| Compound | Space group | Functional | Remark | Enthalpy of mixing ΔH_mix from the P21/m end members CsHS and CsHSe [meV per atom] |
|---|---|---|---|---|
| Cs4H4Se3S | Cm | HSE | doubtful: it includes the strain energy of another functional's geometry | 1.313 |
| Cs2H2SeS | Pm | LDA | - | 3.237 |